- ThSiO4 in I41/amd, (110) surface, 5.0 Å film: r²SCAN+D3(BJ)-ATM ionization potential 7.07 eV